First-principles data

Task: estimate the hybrid DFT (HSE06) result for Fe2B (I4/mcm, no. 140) (parallel spin alignment).
Answer: total magnetic moment per atom 1.7 μB/atom
Measurements on Fe2B (I4/mcm) find a saturation moment per atom of 1.27 μB (extrapolated to 0 K).

Task: estimate the r2SCAN+D4 result for KHg2F5 (Immm, no. 71).
Answer: calculated smallest direct gap 2.428 eV

Task: estimate the vdW-DF result for Ti4IrCo (P4/mmm) (+1.2% shear strain between [100] and [001]).
Answer: DOS near E_F (about ±0.2 eV) 0.607 states/eV per atom and DOS spin polarization near E_F 3.81 %

Q: What does DFT (LDA) give for Ba3GeS4 (P4/mmm)?
A: The absorption edge at α = 10 μm⁻¹ is 1.817 eV, the power reflection coefficient at 589 nm is 37.72 %, the RI at 589 nm is 3.577, the Im(ñ) at 589 nm is 1.423, the RI at 193 nm is 2.112 and the Im(ñ) at 193 nm is 1.789.

Task: estimate the DFT (r2SCAN) result for Cu2GaAlSe4 (Aem2, no. 39) (under biaxial strain of +1.2% in the (001) plane) (remark: doubtful: the gap is so narrow that the bands may be crossed or inverted).
Answer: calculated smallest direct gap 0.137 eV

Q: What does DFT-PBEsol give for InGa2Al3As6 (P3m1) (on the lattice of InGa2Al3P6)?
A: The elastic constant C33 is 195.6 GPa, the elastic constant C44 is 25.29 GPa, the Poisson's ratio from the Hill-averaged bulk and shear moduli is 0.362, the polycrystalline longitudinal sound velocity is 5.463 km s⁻¹, the aggregate shear-wave velocity V_S is 2.541 km s⁻¹ and the Debye temperature Θ_D from the average sound velocity is 308.3 K.

Q: What does DFT (r2SCAN) give for ZrCrP (Pnma, no. 62)?
A: The total magnetic moment per atom is 0.0 μB/atom.

Task: estimate the DFT-PBEsol result for ScC2 (C2/c, no. 15).
Answer: average Sc-site bond length (10 nearest neighbors) 2.457 angstrom

Q: What does optPBE-vdW give for 1T-NbS2 (P-3m1)?
A: The DOS near E_F (about ±0.2 eV) is 0.638 states/eV per atom, the average Fermi velocity is 4.168 10⁵ m/s, the polycrystalline shear modulus in the Voigt-Reuss-Hill approximation is 26.73 GPa, the Young's modulus E in the Hill approximation is 65.50 GPa, the total energy with respect to the R3m structure is 24.77 meV atom⁻¹ and the Poisson's ratio from the Hill-averaged bulk and shear moduli is 0.225.

Q: What does DFT (r2SCAN) give for Ti3HfCN3 (P4/mmm)?
A: The lattice parameter a is 4.333 angstrom, the length of lattice vector c is 4.379 angstrom, the volumetric mass density is 7.596 g/cm³, the nearest-neighbor distance averaged over all atoms is 2.167 angstrom, the minimum first-shell coordination distance d_min of Hf is 2.167 angstrom and the largest Hf–ligand distance in the first coordination shell is 2.189 angstrom.

Task: estimate the vdW-DF-cx result for Si3GeSn2 (P3m1, no. 156).
Answer: DOS near E_F (about ±0.4 eV) 0.165 states/eV per atom

Q: What does PET-OMAD-S (machine-learned potential) give for VW2Si6 (Immm) (at 12 GPa)?
A: The atomic volume is 12 Å^3/atom.